At the TASK level, a Sn_Ge center in tetragonal Au6MgGe (#123) (site fraction 1/4) shows an average DOS within approximately ±0.4 eV of the Fermi level of 0.305 states/eV per atom.
According to r²SCAN, an As_S center (site 1 of 2) in orthorhombic ScUS3 (#63) (8.33% As doping) has an average DOS within approximately ±0.4 eV of the Fermi level of 0.525 states/eV per atom, a spin polarization near the Fermi level of 81.97 %, a total magnetization of the cell of 10.38 Bohr magnetons and a max. atomic spin moment ms of 2.265 Bohr magnetons.